We ran r²SCAN+rVV10 on Rb<sub>2</sub>NaInBi<sub>2</sub> (Ibam, orthorhombic) and found that its bulk modulus B is 18 GPa.
We ran r²SCAN+rVV10 on Ta<sub>4</sub>WMo<sub>2</sub>As<sub>2</sub> (I4/mmm, tetragonal) and found that its E<sub>form</sub> is -0.3 eV/atom.
When Zr<sub>2</sub>O<sub>3</sub>(TeO<sub>3</sub>) (P2<sub>1</sub>, monoclinic) is calculated with r2SCAN, the bulk modulus B is 81 GPa.
We ran RPBE on a NbNi<sub>3</sub>(001) slab (Pmmn, orthorhombic) (slab: large) and found that its E<sub>ad</sub> of C using RPBE is 2.12 eV, its E<sub>ad</sub> of O using RPBE is -0.75 eV and its difference in energy of adsorption (C minus O) at the GGA-RPBE level is 2.88 eV.
When BiNb3O10 (Fddd) is calculated with HSE06, the computed E<sub>g</sub> is 2.2 eV.
When V<sub>9</sub>S (Cmcm, orthorhombic) is calculated with r2SCAN, the volume per atom is 13 Å^3/atom.
We ran r2SCAN on a MnFe<sub>4</sub>Si<sub>3</sub>(321) slab (Im-3m, cubic) and found that its γ<sub>surf</sub> is 2.3 J m⁻².
We ran r2SCAN on Na<sub>2</sub>Mo<sub>3</sub>Te<sub>4</sub> (P-1, triclinic) and found that its volume per atom is 26 Å^3/atom.